1. monoclinic HgCd₂Se₂Te in Cm, no. 8: r2SCAN+D3(BJ)-ATM average volume per atom 30.7 Å³ per atom
2. monoclinic GaInN₂ in Cc, no. 9, Cd incorporated on the In sublattice (site 1 of 2), 1 in 12: r2SCAN+D4 (remark: doubtful: the moment doesn't fit the electron count, so bands are partly filled on this k-mesh) total magnetization of the cell 0.574 μ_B, largest local spin magnetic moment μ_spin 0.131 μ_B
3. tetragonal Pt₅Ru₃ in P4/mmm, no. 123, (110) facet, 9.6 Å film: LDA (remark: doubtful) density of states within about 0.2 eV of the Fermi energy 1.421 states/eV per atom
4. tetragonal In₂Zr₄N in I4₁/amd, no. 141, (001) facet, 13.8 Å film: PBEsol surface energy γ 1.25 J m⁻²
5. SrNiGe2 in R-3m, (11-20) surface, 4.0 Å film: BEEF-vdW density of states within about 0.2 eV of the Fermi energy 0.755 states/eV per atom
6. monoclinic IrLi₂I₂Br₄ in C2/m, no. 12: r2SCAN+D3(BJ) bulk modulus 18 GPa
7. orthorhombic Mo₂TiGe₆ in C222, no. 21, neutral Ti-on-Ge antisite defect (next to 5 Ge, 2 Mo and 3 Ti), 36-atom cell, from the pure elements: HSE06 (remark: doubtful: it includes the strain energy of another functional's geometry) formation energy -0.26 eV
8. orthorhombic Co₃Zr₂Si₄ in Cmce, no. 64, (110) facet, 9.6 Å film: PBEsol density of states within about 0.2 eV of the Fermi energy 0.727 states/eV per atom